First-principles data

Within a mean-field microkinetic model on r²SCAN+rVV10//rev-vdW-DF2 (worse than guessing on published processes), the RuO4/HCHO thermal ALD process for Ru on Ru(0001) (doses: 10 Pa for 2 s then 100 Pa for 10 s, with 5 s purges) (remark: this model missed its lab check; no growth of Ru, with solid RuO2 favoured; that may be false, as this functional puts deposition too far uphill) is found to have a net Ru growth per cycle at 100 °C of 0.00 atoms/nm².